Calculated properties

- TiGeAs (I4mm): DFT-PBEsol C13 56.84 GPa, C33 230.1 GPa, C44 129.8 GPa, Poisson's ratio from the Hill-averaged bulk and shear moduli 0.147, polycrystalline longitudinal sound velocity 6.190 km/s, transverse sound velocity v_t of the polycrystalline aggregate 3.980 km/s
- Sr2CaSe3 (#164): DFT-PBEsol C13 32.08 GPa, C33 78.39 GPa, C44 38.88 GPa, Poisson's ratio from the Hill-averaged bulk and shear moduli 0.235, polycrystalline longitudinal sound velocity 4.466 km/s, transverse sound velocity v_t of the polycrystalline aggregate 2.630 km/s